Calculated properties

Calculations on the gas-phase protolysis V(N(CH3)2)4 + HCOOH → V(N(CH3)2)3(HCOO) + HN(CH3)2 with ωB97X-D3(BJ) yield a R_V–N (reacting bond in reactant 1) of 1.85 Å, a V–N Mayer bond order in the first reactant (reacting bond) of 0.95, a q(V) (Hirshfeld, reactant 1) of 0.43 e, a length of the reacting H–O bond in the second reactant of 0.97 Å and a second-reactant Mayer bond order for the H–O bond that undergoes reaction of 0.95.